First-principles data

formula, space group, system, functional, remark, result
CdZnSeTe, I212121, at 2 GPa, CHGNet 0.3.0+D3(BJ) (machine-learned potential), doubtful: it relaxed to a cell whose proportions differ from the given one's by over 8%, wavenumber of the lowest-lying optical phonon at the Brillouin zone centre (negative if imaginary) 11.15 cm^-1
Ru3Sb, P63/mmc, -, SevenNet-0 (machine-learned potential), -, wavenumber of the lowest-lying optical phonon at the Brillouin zone centre (negative if imaginary) -91.09 cm^-1
LaAgPt2Al2, Cccm, -, PBEsol, -, wavenumber of the lowest-lying optical phonon at the Brillouin zone centre (negative if imaginary) -28.56 cm^-1
BSiPN4, R3, +3% biaxial strain in the (10-10) plane, r²SCAN, -, wavenumber of the lowest-lying optical phonon at the Brillouin zone centre (negative if imaginary) 238.3 cm^-1; mean electronic dielectric constant ε∞ 3.608; long-wavelength index of refraction (isotropic average) 1.899
BaSiP2O8, C2/m, -, BEEF-vdW, -, wavenumber of the lowest-lying optical phonon at the Brillouin zone centre (negative if imaginary) 82.39 cm^-1
CsSnFBr2, P2_1/m, 6 GPa, r²SCAN, doubtful: two programs disagree under PBEsol, wavenumber of the lowest-lying optical phonon at the Brillouin zone centre (negative if imaginary) 49.96 cm^-1
NaLi2Ta3O6, Cm, -, PBEsol, -, wavenumber of the lowest-lying optical phonon at the Brillouin zone centre (negative if imaginary) 163.2 cm^-1; mean electronic dielectric constant ε∞ 7.459; long-wavelength index of refraction (isotropic average) 2.731
tin sesquioxide (Sn2O3), P2_1/c, ε_biax = -1.5% in the (001) plane, r²SCAN, -, wavenumber of the lowest-lying optical phonon at the Brillouin zone centre (negative if imaginary) 67.91 cm^-1; mean electronic dielectric constant ε∞ 5.784; long-wavelength index of refraction (isotropic average) 2.405
MgCdSc8Zr2, I4/mmm, -0.8% biaxial strain in the (110) plane, PBEsol, -, wavenumber of the lowest-lying optical phonon at the Brillouin zone centre (negative if imaginary) 70.87 cm^-1
TiRu3C, Pm-3m, using the ZrRu3C cell parameters, PBEsol, -, wavenumber of the lowest-lying optical phonon at the Brillouin zone centre (negative if imaginary) 79.20 cm^-1; λe-ph 0.258; electron mean free path (EMFP) at 300 K 9.858 nm
GaBr2I, P-1, at 2 GPa, HSE06+D3(BJ), -, wavenumber of the lowest-lying optical phonon at the Brillouin zone centre (negative if imaginary) 40.82 cm^-1
tricopper silicide (Cu3Si), Pm-3m, using the Cu3Ge cell parameters, r²SCAN, -, wavenumber of the lowest-lying optical phonon at the Brillouin zone centre (negative if imaginary) 119.0 cm^-1
CaNiSn, P4/nmm, using the CaNiGe cell parameters, PBEsol, -, wavenumber of the lowest-lying optical phonon at the Brillouin zone centre (negative if imaginary) 62.33 cm^-1
CaLa3, P-6m2, -, AM05, -, wavenumber of the lowest-lying optical phonon at the Brillouin zone centre (negative if imaginary) 24.90 cm^-1
tetradymite (Bi2Te2S), -, "-3% uniaxial deformation along [11-20], cell otherwise fixed", LDA, -, wavenumber of the lowest-lying optical phonon at the Brillouin zone centre (negative if imaginary) 43.42 cm^-1
LaPtIn3, I4mm, -, PET-OMAD-S (machine-learned potential), doubtful: it relaxed to a cell whose proportions differ from the given one's by over 8%, wavenumber of the lowest-lying optical phonon at the Brillouin zone centre (negative if imaginary) 40.52 cm^-1